| Compound | System | Theory | Remark | Standard deviation of the full EPR spectrum due to In, Ga and H hyperfine splittings [mT] | Root-mean-square width of the entire electron spin resonance spectrum arising from indium, gallium and hydrogen hyperfine interactions (neglecting the nucleus that broadens it most) [mT] | Normalized participation ratio of the spin density (~170-atom cell) |
|---|---|---|---|---|---|---|
| low-density a-InGaZnO4 model with ρ = 5.53 g·cm⁻³ | O vacancy holding one H (charge 0; as H on metal; the missing O was bonded to 1 In, 1 Ga and 1 Zn; nearest metals Zn at 1.8 Å, In at 2.4 Å, Ga at 2.8 Å, In at 3.2 Å and Zn at 3.4 Å) | LAK on r2SCAN geometries | not checked against measurements; a learned potential made the glass; it may ionize in a larger cell; this form is never the stable one in HSE06 | 589.6 | 14.6 | 0.028 |